First-principles data

When Pb2Hg3Se5 [I-4m2, tetragonal] is calculated with GGA-PBEsol (remark: doubtful), the hole mass (harmonic mean over directions) is 0.382 m_e.